DFT-PBEsol run on Li8S3O [Pm-3m, no. 221] (remark: doubtful: the cell and its end members may not have kept one structure) finished: energy of mixing from Li2O and Li2S in the Fm-3m structure = 79.46 meV/atom